RPBE//rev-vdW-DF2 gives scission of surface-bound CCHCH2CHCCHCO into surface-bound CHCCHCH2CHC and CO on Pt(111) an activation barrier from the adsorbed reactant of 1.09 eV.

r2SCAN+rVV10//rev-vdW-DF2 predicts that the reaction Ru(Me-amd)2(CO)2* → Ru(Me-amd)(CO)2* + Me-amd* on Ru(0001) precovered with 5.0 H per nm² (1.59 nm² cell, Me-amd: N,N'-dimethylacetamidinate) (remark: the same calculation in rev-vdW-DF2 missed its lab check on clean surfaces' barriers; the search may have missed a lower arrangement of the layer) has an activation barrier from the adsorbed reactant of 0.42 eV and an energy of the transition state relative to the gas-phase reactant of -4.91 eV.

optB88-vdW//rev-vdW-DF2 predicts that the reaction Ni(CH2CHCH2)(Cp)* → Ni(cyclo[CCHCHCHCH])(CH2CHCH2)* + H* on Ni-terminated δ-Ni2Si(100) (axes b < a < c) precovered with 2.9 N(CH3)2 per nm² (surface cell area 1.05 nm²) (remark: the same calculation in rev-vdW-DF2 missed its lab check on clean surfaces' barriers; the layer rearranges into a higher form than its reference, and a lower one may exist; an adsorbate's ring lies on the surface, and has nearly left its metal) has an activation barrier from the adsorbed reactant of 0.89 eV.

RPBE//rev-vdW-DF2 gives the reaction Ir(Cp)* → Ir* + (Cp)* on Ir(111) precovered with 3.9 N per nm² (surface cell area 1.03 nm²) (remark: DFT didn't follow the whole path) an activation barrier from the adsorbed reactant of 2.38 eV, a reverse activation barrier from the separately adsorbed products of 0.57 eV and an energy of the transition state less that on the clean surface, both relative to the gas of 0.71 eV.

r2SCAN+rVV10//rev-vdW-DF2 predicts that the reaction HfH(cyclo[CCHCHCHCH])Cl* → Hf(cyclo[CCHCHCHCH])Cl* + H* on Hf/N-terminated HfN(100) (remark: the same calculation in rev-vdW-DF2 missed its lab check) has an activation barrier from the adsorbed reactant of 1.10 eV.

RPBE//rev-vdW-DF2 predicts that the reaction C6H6* → cyclo[CCHCHCHCHCH]* + H* on Si/Ti-terminated C54-TiSi2(131) (axes a < b < c) has an activation barrier from the adsorbed reactant of 1.57 eV and an energy of the transition state relative to the gas-phase reactant of 1.47 eV.

RPBE//rev-vdW-DF2 predicts that Si2H6(a) → SiH3SiH2(a) + H(a) on Si-terminated t-WSi2(112) predosed to a coverage of 12.9 O atoms/nm² (surface cell area 1.24 nm²) (remark: the surface itself rearranges; may include a further rebuilding of the surface; the reactant is unbound in this method, so this means little) has an activation barrier from the adsorbed reactant of 1.30 eV.

rev-vdW-DF2 predicts that amidinate ligand transfer to the Co(0001) surface (AlH(Me-amd)* → AlH* + Me-amd*) (Me-amd: N,N'-dimethylacetamidinate) (remark: this method missed its lab check) has an activation barrier from the adsorbed reactant of 0.95 eV.